AuCu2Cl3 (P3m1)
functional: PBEsol
formation energy: -0.22 eV atom⁻¹